DFT results

HSE06 run on lithium barium calcium phosphide Li2BaCaP2 in P-3m1, #164, (11-20) slab, 8.8-Å-thick slab finished: theoretical VBM–CBM gap = 1.69 eV
PBEsol run on titanium tin sulfide TiSnS4 in Imma, #74, (110) slab, 5.0-Å-thick slab finished: theoretical VBM–CBM gap = 0.72 eV
r²SCAN+rVV10 run on Ca3RhSn3 in C2/m, (110) surface, 8.4 Å film finished: theoretical VBM–CBM gap = 0.00 eV
r²SCAN+SOC run on IrRh2Pt intermetallic in P4/mmm, #123, (110) slab, 7.6-Å-thick slab finished: theoretical VBM–CBM gap = 0.00 eV
r²SCAN run on titanium cobalt germanide TiCoGe in Cmc21, #36 finished: theoretical VBM–CBM gap = 0.00 eV
PBEsol+DMFT run on copper gold oxide CuAuO2 in P63/mmc, #194, (10-10) slab, 5.2-Å-thick slab finished: theoretical VBM–CBM gap = 0.00 eV
LDA run on FePt4Pd4 in I4/mmm finished: theoretical VBM–CBM gap = 0.00 eV
HSE03 run on RhCoCu2Al6 in P3m1, (11-20) surface, 8.1 Å film finished: theoretical VBM–CBM gap = 0.00 eV
PBEsol run on neptunium ruthenium silicide NpRu2Si2 in I4/mmm, #139 finished: theoretical VBM–CBM gap = 0.00 eV
HSEsol run on Mg5STe4 in I-4m2, (100) surface, 6.7 Å film (remark: doubtful: the cells may differ in a second way, such as a distortion that only some of them made, so their differences needn't come from the stated change) finished: theoretical VBM–CBM gap = 2.89 eV
PBEsol run on scandium germanide ScGe3 in Cmcm, #63, (001) slab, 7.6-Å-thick slab finished: theoretical VBM–CBM gap = 0.00 eV
HSE06+D3(BJ) run on lithium uranium bromide Li2UBr6 in P-31c, #163 (remark: not the ground state; doubtful: the run may have ended in a false, metastable or unconverged electronic or spin state) finished: theoretical VBM–CBM gap = 0.00 eV